Calculations on YScAl2O6 (Pmn21) with r²SCAN yield a net magnetic moment of 0.0 μB per atom.

Calculations on KCu2Cl4F (P-1) with r²SCAN yield a formation energy of -1.3 eV per atom.

Calculations on 1T-Sc$_2$CCl$_2$ with r²SCAN yield a bulk modulus of 35 GPa.

Calculations on Dy$_2$MnSi (Pmma) with r²SCAN (remark: 4f moments left out) yield a net magnetic moment of 0.0 μB per atom.